Simulation summary

[r2SCAN] trigonal NTa2 (P-31m, no. 162), V_N–P complex, lowest in energy of the symmetry-distinct N sites, P–Ta coordination number 6 (remark: not checked against measurements; the lowest interstitial has a host atom off its site, which may take a high barrier to reach; in the undisturbed crystal it would dissolve less, bind to vacancies more strongly and perhaps move faster): binding energy of interstitial phosphorus to the vacancy excluding ZPE (positive for attraction) = 2.35 eV, E_bind(P_i–vacancy) incl. ZPE (attraction positive) = 2.35 eV